Formula & Space group & Functional & Result \\
\hline
hexagonal Ca₂LaAg₆ & P6/mmm & r2SCAN & absorptive part of the interband relative permittivity at 3 eV 5.2; absorptive part of the interband relative permittivity at 5 eV 4.2 \\
tetragonal Co₅PdPt₂ & I4/mmm & r2SCAN & absorptive part of the interband relative permittivity at 3 eV 14; absorptive part of the interband relative permittivity at 5 eV 6.5 \\
monoclinic BiSnSe & Cm & r2SCAN+rVV10 & absorptive part of the interband relative permittivity at 3 eV 20; absorptive part of the interband relative permittivity at 5 eV 5.5 \\
tetragonal LaCuZnSi₂ & I4̄m2 & r2SCAN & absorptive part of the interband relative permittivity at 3 eV 17; absorptive part of the interband relative permittivity at 5 eV 8.6 \\
tetragonal CaIr₂Ga₂ & I4/mmm & r2SCAN & absorptive part of the interband relative permittivity at 3 eV 13; absorptive part of the interband relative permittivity at 5 eV 5.0 \\
Sr2Ni2Cu15 & R-3m & r2SCAN & absorptive part of the interband relative permittivity at 3 eV 9.8; absorptive part of the interband relative permittivity at 5 eV 4.2 \\
tetragonal TaCo₂Ru & P4/mmm & r2SCAN & absorptive part of the interband relative permittivity at 0.5 eV 64; absorptive part of the interband relative permittivity at 0.75 eV 37; absorptive part of the interband relative permittivity at 1 eV 33; absorptive part of the interband relative permittivity at 1.25 eV 30; absorptive part of the interband relative permittivity at 1.5 eV 31; absorptive part of the interband relative permittivity at 2 eV 35 \\
rhombohedral La₃Rh₈Bi & R3m & r2SCAN & absorptive part of the interband relative permittivity at 0.5 eV 89; absorptive part of the interband relative permittivity at 0.75 eV 74; absorptive part of the interband relative permittivity at 1 eV 57; absorptive part of the interband relative permittivity at 1.25 eV 50; absorptive part of the interband relative permittivity at 1.5 eV 42; absorptive part of the interband relative permittivity at 2 eV 23 \\
Ir3PdGa4 & P4/mmm & r2SCAN & absorptive part of the interband relative permittivity at 3 eV 12; absorptive part of the interband relative permittivity at 5 eV 6.3 \\
monoclinic La₄CNCl₂ & P2/m & r2SCAN & absorptive part of the interband relative permittivity at 3 eV 3.3; absorptive part of the interband relative permittivity at 5 eV 5.3 \\
rhombohedral Sc₂NiIr₃ & R3̄m & r2SCAN & absorptive part of the interband relative permittivity at 0.5 eV 94; absorptive part of the interband relative permittivity at 0.75 eV 68; absorptive part of the interband relative permittivity at 1 eV 47; absorptive part of the interband relative permittivity at 1.25 eV 41; absorptive part of the interband relative permittivity at 1.5 eV 41; absorptive part of the interband relative permittivity at 2 eV 33 \\
monoclinic La₂Ni₂Ge₂C & C2/m & r2SCAN & absorptive part of the interband relative permittivity at 3 eV 11; absorptive part of the interband relative permittivity at 5 eV 8.4 \\
hexagonal Mg₂Ni₃Si & P6₃/mmc & r2SCAN & absorptive part of the interband relative permittivity at 3 eV 10; absorptive part of the interband relative permittivity at 5 eV 7.2 \\
Sn4TeSe4 & I4/m & r2SCAN+rVV10 & absorptive part of the interband relative permittivity at 0.5 eV 32; absorptive part of the interband relative permittivity at 0.75 eV 18; absorptive part of the interband relative permittivity at 1 eV 11; absorptive part of the interband relative permittivity at 1.25 eV 5.6; absorptive part of the interband relative permittivity at 1.5 eV 4.9; absorptive part of the interband relative permittivity at 2 eV 18 \\
tetragonal Y₃TaPt₁₂ & P4/mmm & r2SCAN & absorptive part of the interband relative permittivity at 0.5 eV 16; absorptive part of the interband relative permittivity at 0.75 eV 14; absorptive part of the interband relative permittivity at 1 eV 17; absorptive part of the interband relative permittivity at 1.25 eV 26; absorptive part of the interband relative permittivity at 1.5 eV 22; absorptive part of the interband relative permittivity at 2 eV 32 \\
rhombohedral BaPd₁₂Si₆ & R3̄m & r2SCAN & absorptive part of the interband relative permittivity at 3 eV 9.2; absorptive part of the interband relative permittivity at 5 eV 6.8 \\
orthorhombic Nb₁₂Pd₃In & Pmmm & r2SCAN & absorptive part of the interband relative permittivity at 3 eV 15; absorptive part of the interband relative permittivity at 5 eV 11 \\
hexagonal TiMoIr₆ & P6̄m2 & r2SCAN & absorptive part of the interband relative permittivity at 0.5 eV 46; absorptive part of the interband relative permittivity at 0.75 eV 42; absorptive part of the interband relative permittivity at 1 eV 37; absorptive part of the interband relative permittivity at 1.25 eV 34; absorptive part of the interband relative permittivity at 1.5 eV 36; absorptive part of the interband relative permittivity at 2 eV 43 \\
monoclinic SrIrSn₂ & P2₁/m & r2SCAN & absorptive part of the interband relative permittivity at 0.5 eV 40; absorptive part of the interband relative permittivity at 0.75 eV 34; absorptive part of the interband relative permittivity at 1 eV 26; absorptive part of the interband relative permittivity at 1.25 eV 20; absorptive part of the interband relative permittivity at 1.5 eV 15; absorptive part of the interband relative permittivity at 2 eV 12 \\
tetragonal NbV₂Sn & P4/mmm & r2SCAN & absorptive part of the interband relative permittivity at 3 eV 19; absorptive part of the interband relative permittivity at 5 eV 10 \\
orthorhombic SrIn₂Sn₆ & Cmmm & r2SCAN & absorptive part of the interband relative permittivity at 3 eV 9.9; absorptive part of the interband relative permittivity at 5 eV 2.9 \\
hexagonal ScRhAs & P6̄2m & r2SCAN & absorptive part of the interband relative permittivity at 3 eV 17; absorptive part of the interband relative permittivity at 5 eV 8.5 \\
SrAg8Zn4 & I4/mmm & r2SCAN & absorptive part of the interband relative permittivity at 3 eV 3.5; absorptive part of the interband relative permittivity at 5 eV 4.4 \\
trigonal La₃Rh₉GeB₂ & P3̄m1 & r2SCAN & absorptive part of the interband relative permittivity at 3 eV 14; absorptive part of the interband relative permittivity at 5 eV 11 \\